At the hybrid DFT (HSE06) level, an atomically thin sheet of PbO shows a calculated direct gap Eg,dir of 3.367 eV.
At the HSE06@PBE level, LaYO3 (P3m1) (-1.5% biaxial strain in the (10-10) plane, other dimensions held) shows a calculated direct gap Eg,dir of 6.217 eV.
At the optB88-vdW level, an atomically thin sheet of HfNI (in-plane strain: -1%, biaxial) shows a calculated direct gap Eg,dir of 2.186 eV.
According to GLLB-SC, ZrSSe (C2/m, no. 12) (+1.5% [010] uniaxial strain) has a calculated direct gap Eg,dir of 1.312 eV.